Computed values

Task: estimate the r²SCAN+rVV10 result for orthorhombic AuSb [Pmma, #51].
Answer: mean energy for a set of vacant lattice sites 0.18 eV

Task: estimate the HSE06 result for monoclinic YSeO3F [P2_1/c, #14].
Answer: volume per atom 14 Å3/atom

Task: estimate the r²SCAN+rVV10 result for trigonal GdCa2O3 [P-3m1, #164].
Answer: bulk elastic modulus 133 GPa

Q: What does r²SCAN+rVV10 give for monoclinic BaBiO5N(041) [Cm, #8]?
A: The surface formation energy is 0.5 J m⁻².

Task: estimate the r²SCAN result for trigonal In2Sc4O9 [P-3c1, #165].
Answer: E_ST (hole) 0.425 eV and hole polaron level above the VBM 1.40 eV

Q: What does r²SCAN give for the neutral Sc vacancy in rhombohedral ScBi3O6 [R-3, #148]?
A: The change in total cell magnetization due to one vacancy is 1 μB.

Task: estimate the GGA-PBEsol result for hexagonal GaCuHf [P6_3/mmc, #194].
Answer: net spin moment 0.0 μ_B/atom

Q: What does HSE06 give for SnGe4O9 [C2]?
A: The calculated direct band gap is 4.79 eV and the calculated SOC-corrected band gap is 4.63 eV.

Q: What does r²SCAN+rVV10 give for orthorhombic Ga3Cu2Sr [Cmcm, #63]?
A: The volume per atom is 18 Å3/atom.

Task: estimate the HSE06 result for orthorhombic GaCa3As3 [Pnma, #62].
Answer: calculated direct band gap 1.03 eV and calculated SOC-corrected band gap 0.95 eV

Q: What does the study of a defect in DD-RSH-CAM (with r²SCAN's lattice and size correction) give for interstitial Mg in beta-CdP2 [P43212]?
A: The DD-RSH-CAM donor transition level below the conduction band minimum is 0.35 eV and the DD-RSH-CAM energy separation between the deepest defect level and the nearer of the VBM and CBM is 0.74 eV.

Q: What does r²SCAN+rVV10 give for hexagonal Be2Hf(10-12) [P6/mmm, #191]?
A: The surface formation energy is 2.7 J m⁻².

Q: What does an optimally tuned hybrid with spin-orbit coupling give for Cu2AlBS4 [I-4]?
A: The calculated E_gap is 3.3 eV.

Q: What does HSE06 give for monoclinic ordered Sc0.25Al0.75N [Cm, #8]?
A: The calculated direct band gap is 5.10 eV, the density is 3.34 g/cc and the energy above the lowest-energy combination of other phases is 156 meV/atom.

Q: What does r²SCAN give for a Br interstitial in rhombohedral Al4Hf2C5 [R-3m, #166]?
A: The change in total magnetic moment of the cell on adding one Br atom is 0.00 μB.

Q: What does r²SCAN+rVV10 give for orthorhombic NiLa2Sb(101) [Pnma, #62]?
A: The E_vac − E_F is 3.6 eV.